amorphous SiO2 surface with an OH density of 4.1 nm⁻², full inhibitor layer of 1,2,4-triazole (bound by triazole + OH* → C2H2N3* + H2O), A = 1.45 nm², θ = 3.4 molecules nm⁻² | r2SCAN+rVV10 (remark: one patch of a glass that a learned potential made; the full layer is unfavourable at 200 °C and 100 Pa; the slab has a lower form; this layer may not form) | E_HOMO − E_vac of the slab: -7.38 eV | conduction-band edge of the slab with respect to the vacuum level: -2.45 eV
2×1-reconstructed Si(001) with all other surface sites terminated by H, reaction AlCl3(g) → AlCl2* + Cl* (dissociative adsorption) at the two atoms of one dimer (bare Si and bare Si), simulation cell of area 2.36 nm² | r2SCAN+rVV10 (remark: its k-points omit Γ, so the gap may be too wide) | highest occupied level of the slab relative to the vacuum level before the reaction: -5.15 eV | lowest unoccupied energy level of the starting slab with respect to vacuum: -3.99 eV